Computed values

* aqueous species In(HPO₄)(H₂O)₅⁺, octahedral, singlet, ligand bound by 1 phosphoryl O, protonated at phosphoryl O; ligand, in any protonation state: phosphate: B3LYP-D4/C-PCM with no outer waters bond length from In to the ligand's phosphoryl O 2.101 Å, shortest bond length from In to water 2.213 Å, longest bond length from In to water 2.224 Å
* breakdown of Ti(CH₂)(CH₃) already adsorbed on N/Ti-terminated TiN(100) into Ti(CH₃)* and CH₂*: optB88-vdW//rev-vdW-DF2 (remark: the same calculation in rev-vdW-DF2 missed its lab check) activation barrier from the adsorbed reactant 2.06 eV
* gas-phase reaction MoCl4(PMe3)2 → MoCl3(PMe3)2 + Cl: PBE0-D3(BJ) bond dissociation enthalpy at 298 K 312.1 kJ/mol, reaction entropy at 298 K and 1 bar 135 J/(mol K)
* wet-etch step in which aqueous OH⁻ with N(CH₃)₄⁺ cleaves the Ge-Ge bond of Ge(GeH₃)(OH)₂-GeH₃ (cluster model of Ge), 3 further explicit waters, etchant at 1 mol/L, its parts already together, associative path: ωB97M-V/C-PCM//B3LYP-D4 (remark: this method missed its lab check) Gibbs energy of the reactant complex relative to the separated reactants (25 °C) -3.8 kJ/mol, Gibbs energy of the first transition state relative to the separated reactants (Ge-O forms, 25 °C) 28.6 kJ/mol, Gibbs energy of the first intermediate relative to the separated reactants (adduct, 25 °C) 5.5 kJ/mol, Gibbs energy of the second transition state relative to the separated reactants (Ge-Ge breaks, 25 °C) 32.3 kJ/mol, Gibbs energy of the second intermediate relative to the separated reactants (with the bond broken and a new group on the center, 25 °C) 16.0 kJ/mol, Gibbs energy of the third transition state relative to the separated reactants (H transfer, 25 °C) 44.8 kJ/mol
* amorphous HfO2 with 6.7 OH per nm², full inhibitor layer of butyltrihydroxysilane (bound by Si(nBu)(OH)3 + OH* → SiC4H11O3* + H2O), 1.19 nm² cell, 4.2 molecules per nm²: HSE06-D3(BJ)//r2SCAN+rVV10 (remark: r2SCAN+rVV10 missed its lab check on layers' densities and losses; one patch of a glass that a learned potential made; sensitive to the site; some protons have moved) mean reaction energy per molecule -1.17 eV, reaction energy of putting back the most weakly held molecule -0.60 eV
* amorphous In-Ga-Zn oxide (In:Ga:Zn = 1:1:4), O atom (bonded to 4 Zn at 1.93 to 2.02 Å), defect-free, quenched sample 1: r2SCAN with semicore states (remark: such values missed their lab check; a learned potential made the glass) quadrupole coupling C_Q of ¹⁷O -2.65 MHz
* loss of one H atom from adsorbed CH₂CHC to the Mo(110) surface, leaving CHCHC* and H*: harmonic transition-state theory on optB88-vdW//rev-vdW-DF2 (remark: the same calculation in rev-vdW-DF2 missed its lab check on barriers) log10 of the forward rate constant in s⁻¹ (200 °C) 9.5, log10 of the forward rate constant in s⁻¹ (300 °C) 10.2, log10 of the forward rate constant in s⁻¹ (400 °C) 10.7, log10 of the backward rate constant in s⁻¹ (300 °C, per site at unit coverages) 5.3
* amorphous Al₂O₃ surface with an OH density of 7.2 nm⁻², reaction O-H* + HfCp(OMe)3 → O-Hf(C5H5)(OMe)2* + MeOH (HfCp(OMe)3 = (cyclopentadienyl)trimethoxohafnium), 1.11 nm² cell: r2SCAN+rVV10 (remark: not checked against measurements; one patch of a glass that a learned potential made; the slab has a lower form) reaction energy (from the separated reactants to the adsorbed products) -1.97 eV, reaction energy (from the separated reactants to the separated products) -1.54 eV, desorption energy of the gaseous product 0.43 eV
* Al(CH3)F adsorbed on Al-terminated γ-TiAl(110): r2SCAN+rVV10//rev-vdW-DF2 (remark: the same calculation in rev-vdW-DF2 missed its lab check; the slab's lower magnetic state isn't used) formation energy (against Al(s), CH4(g), HF(g) and H2(g)) -2.19 eV
* amorphous Hf₂Si₂O₅N₂ network, reaction Si-O + HF → Si-F + H-O of one molecule with one Si-O bond, at one 1.59 Å bond picked as typical, with the attacked Si bonded to 2 O and 2 N, and the leaving O to 1 Si and 1 Hf at an angle of 171° to the bond: PBE0-D3(BJ) on r2SCAN+rVV10 geometries (remark: barely checked against measurements; a learned potential made the glass; other bonds change too; probably about 0.2 eV too low, to judge by coupled cluster on molecules; the search is unsure in glasses with a metal; includes the molecule's move from another atom, where it may react more easily; the attacked bond doesn't fully break) activation barrier (from the molecule's lowest state beside the bond) 1.41 eV
* amorphous SiO₂ surface with an OH density of 4.1 nm⁻², reaction O-H* + Ru(EtCp)(NC4H4) → O-Ru(EtCp)* + pyrrole (Ru(EtCp)(NC4H4) = (ethylcyclopentadienyl)(pyrrolyl)ruthenium) at a full inhibitor layer of acetic acid (bound by AcOH + OH* → C2H3O2* + H2O; 3.4 per nm²), 1.45 nm² cell: rev-vdW-DF2//r2SCAN+rVV10 (remark: not checked against measurements; one patch of a glass that a learned potential made; the slab has a lower form) reaction energy (from the separated reactants to the adsorbed products) 0.67 eV
* *MoBr₄ → *MoBr₃ + *Br on t-MoSi₂(112) (tetragonal phase, Si-terminated): optB88-vdW//rev-vdW-DF2 (remark: this method puts whole depositions too far uphill) reaction energy (each species adsorbed separately) -1.90 eV
* F-terminated Si(100)-(2×1), one F per dimer atom, etch step (*Ge)(*Si)SiF2 + HF(g) → (*Si)SiF3 + *GeH (HF breaking the Si-Ge back bond; once the site has reacted with 1 F2; Ge in place of one of the site's Si neighbours), 1.18 nm² cell: ωB97M-V//r2SCAN+rVV10 (remark: r2SCAN+rVV10 missed its lab check on barriers) activation barrier (from the adsorbed state) 1.56 eV, transition-state energy (relative to the separated reactants) 1.21 eV, reverse barrier 2.37 eV, overall barrier (largest rise from any state to a later one) 1.56 eV
* (0001) surface of GaN, three quarters of its topmost gallium atoms capped by NH₂ and the remainder by NH₃, after exchanging 5.7 NH₂ per square nanometer for fluorine, reaction NH2(surface) + 1/2 F2(g) → F(surface) + 1/2 N2(g) + H2(g), 1.05 nm² cell: r2SCAN+rVV10 (remark: not checked against measurements; the polar slab has an unscreened field) mean reaction energy (from zero up to this coverage) -2.83 eV
* cyclo[C(C(CH₃)₂)CHCHC(CH₃)CHCH]* → cyclo[C(C(CH₂)(CH₃))CHCHC(CH₃)CHCH]* + H* on Ru(10-11): RPBE//rev-vdW-DF2 (remark: not checked against measurements) reaction energy (each species adsorbed separately) -0.49 eV
* a shorted capacitor of polar (Pca21) Hf0.5Zr0.5O2 (001) between W(110) electrodes, 8 cation planes thick, ordered alloy, bcc W strained to fit the film, abrupt single-domain model, polarization counted from cubic fluorite, with Ta in place of all the outermost cations and 1/2 O added for each outermost cation at its top interface, polarized toward the top interface: r2SCAN+rVV10 (remark: not checked against measurements) out-of-plane zero-field polarization of the structure in the film's middle (counted from cubic fluorite) 52.7 μC/cm², electric displacement field in the film's middle 51.8 μC/cm², out-of-plane strain in the film's middle (relative to the bulk at the same in-plane lattice) 0.0 %, mean out-of-plane polar cation-anion offset in the bulk 0.29 Å
* Ni on Pt's site in free-standing monolayer 1T-PtS2: r2SCAN+rVV10 (remark: a lower bound, as the guest's own compounds aren't counted; not checked against measurements) formation energy when neutral (Pt-rich, with Ni from fcc Ni) 0.47 eV, formation energy when neutral (S-rich, with Ni from fcc Ni) -0.64 eV
* surface reaction Al(CH₃CH(CH₂)CH₃)3Br(ads) → Al(CH₃CH(CH₂)CH₃)3(ads) + Br(ads) on Al₃Sc(111) with mixed Al/Sc termination: harmonic transition-state theory on rev-vdW-DF2 (remark: this method missed its lab check on barriers; only an estimate, as no saddle converged) log10 of the forward rate constant in s⁻¹ (200 °C) 9.0, log10 of the forward rate constant in s⁻¹ (300 °C) 9.7, log10 of the forward rate constant in s⁻¹ (400 °C) 10.2, log10 of the backward rate constant in s⁻¹ (300 °C, per site at unit coverages) 6.4
* coherently strained Fe film on bare TiN(100): RPBE (remark: the same calculation in r2SCAN+rVV10 missed its lab check on wetting) energy per atom to add monolayer 1 from the unstrained bulk metal (negative if it wets) 1.30 eV, energy per atom to add monolayer 2 from the unstrained bulk metal -0.49 eV, energy per atom to add monolayer 3 from the unstrained bulk metal 0.14 eV, change in surface energy from the first monolayer, against the bulk metal 2.33 J/m², binding energy per atom of the first monolayer against free atoms (positive if bound) 2.97 eV
* Ti(CH3NCH2)(N(CH3)2)3 adsorbed on Si-terminated C49-TiSi2(021) (axes a < c < b): optB88-vdW//rev-vdW-DF2 (remark: the same calculation in rev-vdW-DF2 missed its lab check) formation energy (against Ti(s), CH4(g), NH3(g) and H2(g)) 3.45 eV
* one W atom on a free-standing octahedral (1T) HfSe₂ monolayer missing one Se atom from the upper face and a nearest Se atom from the lower face: RPBE on r2SCAN+rVV10 geometries (remark: the same calculation in r2SCAN+rVV10 missed its lab check; may not be converged; includes a lasting relaxation of the sheet; the empty opening is metastable) energy relative to the free atom (at the transition state for passing through) -3.45 eV, energy relative to an adatom on the pristine sheet (at the transition state for passing through) 0.39 eV
* Rh (space group Fm-3m), under a constant hydrostatic pressure of 4 GPa, in tension along [100], other stresses relaxed, stress and strain counted from the hydrostatic state: DFT (r2SCAN) (remark: run without spin, though a magnetic state lies lower at the highest stress; past the first instability in r2SCAN) lowest phonon frequency (over a small supercell's wavevectors without the translations, negative if imaginary, at 12.5% tensile strain) -1.85 THz, lowest phonon frequency (over a small supercell's wavevectors without the translations, negative if imaginary, at 15% tensile strain) -2.88 THz, lowest phonon frequency (over a small supercell's wavevectors without the translations, negative if imaginary, at 25% tensile strain) -4.19 THz
* zinc-blende AlP, Ta at an interstitial site: r2SCAN with HSE06 band edges (remark: a lower state may be missing; spin-orbit coupling matters here, and is left out; less sure for a partly filled d or f shell) transition level above valence band (+2/+1) 1.32 eV, transition level below conduction band (+2/+1) 0.96 eV, transition level above valence band (+1/0) 1.83 eV, transition level below conduction band (+1/0) 0.45 eV
* amorphous indium gallium zinc oxide with an atomic ratio of In:Ga:Zn = 2:3:1, O atom (bonded to 2 In and 1 Ga; 2.10 Å from the defect) at interstitial H (charge +1; as a hydroxyl; nearest metals In at 2.7 Å, In at 2.8 Å, In at 2.9 Å, In at 2.9 Å and In at 3.0 Å): DFT (r2SCAN) (remark: not checked against measurements; a learned potential made the glass; without the cell's charged background, about 0.2 eV higher per unit of positive charge; with the core hole its sign may differ) initial-state O 1s binding-energy shift (relative to its element's mean in the defect-free film) 0.30 eV, initial-state O 1s binding-energy shift (relative to the same atom without the defect) 0.21 eV